compound  space group  system  theory  remark  result
monoclinic HfO₂  P2₁/c, no. 14  molybdenum at the hafnium position, charge 0, spin 1, about C1 symmetry, nucleus: Hf with 7 O at 2.05 to 2.25 Å, 3.42 Å from the atom with the most spin  PBEsol on HSE06 geometries  -  ∫(ρ↑ − ρ↓) dV over the atom's Voronoi cell 0.006 electrons
the gas-phase ion-pair formation e⁻ + HfCl4(thf) → HfCl4⁻ + THF⁺ + e⁻  -  thf: tetrahydrofuran  ωB97M-V//ωB97X-D3(BJ)  not checked against measurements  thermochemical onset at 0 K 9.05 eV